compound, method, remark, result
glassy Zr0.63Ti0.37O2, r2SCAN, a learned potential made the glass, static dielectric constant 25.0
glassy Ti0.5Zr0.35Ta0.15O2.075, r2SCAN, a learned potential made the glass, static dielectric constant 27.1
"glassy SiCaAlOxNy (Si:Ca:Al = 58:37:5, O:N = 56:44)", r2SCAN with HSE06's shift, a learned potential made the glass, calculated Tauc gap 4.92 eV; refractive index at 633 nm 1.814
glassy Si0.54Y0.4B0.06O1.77, r2SCAN+rVV10, a learned potential made the glass, density 3.567 g/cm³; Young's modulus 79.4 GPa; mean coordination of the cations 4.91; mean bond length 1.974 Å; formation energy -3.31 eV/atom
melt-quenched amorphous W0.5Ir0.3Pt0.2, r2SCAN, a learned potential made the glass, density 19.82 g/cm³; mean coordination 11.8; mean bond length 2.794 Å; formation energy 0.0495 eV/atom
glassy Zn0.6Ga0.4O1.2, r2SCAN+rVV10, a learned potential made the glass, density 5.311 g/cm³; Young's modulus 94.6 GPa; mean coordination of the cations 4.29; mean bond length 1.941 Å; formation energy -1.75 eV/atom
glassy Se0.5As0.4Te0.1, r2SCAN with HSE06's shift, a learned potential made the glass, refractive index at 1550 nm 3.088
glassy Ta0.5Ti0.3Pb0.2O2.05, r2SCAN, a learned potential made the glass, static dielectric constant 25.7
"glassy SiAlOxNy (Si:Al = 91:9, O:N = 30:70)", r2SCAN with HSE06's shift, a learned potential made the glass, calculated Tauc gap 4.85 eV; refractive index at 633 nm 1.900
"glassy Si–C–H (31 at.% Si, 37 at.% C and 32 at.% H, 2.100 g/cm3)", r2SCAN+rVV10, a learned potential made the glass, Young's modulus 139 GPa; mean bond length 1.891 Å; formation energy 0.00929 eV/atom; pressure -2.4 GPa
amorphous Si50La39Zr11 oxide, r2SCAN+rVV10, a learned potential made the glass, density 4.449 g/cm³; Young's modulus 74.6 GPa; mean coordination of the cations 5.53; mean bond length 2.146 Å; formation energy -3.40 eV/atom
"glassy SiZrOxNy (Si:Zr = 84:16, O:N = 20:80)", r2SCAN, a learned potential made the glass, static dielectric constant 10.3
glassy Ge25Se38Te37, r2SCAN with HSE06's shift, a learned potential made the glass, refractive index at 1550 nm 3.153
amorphous H50N20C15Si15 at 2.302 g/cm³, r2SCAN with HSE06's shift, a learned potential made the glass; this method failed a lab check: refractive index, refractive index at 633 nm 1.929
amorphous Mo62B28Si10, r2SCAN, a learned potential made the glass, density 8.455 g/cm³; formation energy -0.0876 eV/atom
glassy Ti0.82Bi0.18O1.91, r2SCAN+rVV10, a learned potential made the glass, density 4.970 g/cm³; Young's modulus 116 GPa; mean coordination of the cations 5.73; mean bond length 2.021 Å; formation energy -3.01 eV/atom
glassy Ga25Ge15Se60, r2SCAN+rVV10, a learned potential made the glass, density 4.626 g/cm³; Young's modulus 30.8 GPa; mean coordination 3.02; mean bond length 2.439 Å; formation energy -0.450 eV/atom
glassy Zn0.77In0.13Si0.1O1.165, r2SCAN with HSE06's shift, a learned potential made the glass, refractive index at 633 nm 1.975
amorphous Ge21Se79, r2SCAN, a learned potential made the glass, static dielectric constant 7.21
glassy Ge25Sb20Se55, r2SCAN with HSE06's shift, "a learned potential made the glass; this method failed a lab check: Tauc gap, between like materials", calculated Tauc gap 0.978 eV
glassy As24Ge11.5S64.5, HSE06, a learned potential made the glass, calculated gap without tail states 2.92 eV
amorphous SiKNaPOx (Si:K:Na:P = 50:30:10:10), r2SCAN+rVV10, a learned potential made the glass, density 2.385 g/cm³; Young's modulus 36.7 GPa; mean coordination of the cations 4.95; mean bond length 2.192 Å; formation energy -2.73 eV/atom
"glassy SiAlBOxNy (Si:Al:B = 70:18:12, O:N = 75:25)", r2SCAN, a learned potential made the glass, static dielectric constant 5.23
glassy Zr0.5Nb0.4Bi0.1O2.15, r2SCAN with HSE06's shift, a learned potential made the glass, calculated Tauc gap 4.24 eV; refractive index at 633 nm 2.230